First-principles data

DFT-r2SCAN predicts that a Zn atom (bonded to 5 O at 1.99 to 2.20 Å) in amorphous InGaZnO₄ (a-InGaZnO₄) (defect-free, quenched sample 6) (remark: such values missed their lab check; a learned potential made the glass) has a QCC C_Q for Zn-67 of 13.1 MHz and a quadrupolar asymmetry of 0.73.